Calculated properties

TS1 for Ga-O cleavage of Ga(OH)2(H2O)-OGa(OH)2(H2O) (Ga2O3 cluster model) by HF + H3O⁺ in aqueous solution, 3 further explicit waters, etchant at 1 mol/L, its parts already together, a path on which the metal first binds the new group; at this point: Ga-F forms / ωB97M-V/SMD//B3LYP-D4 / Ga-F WBO (bond being formed): 0.15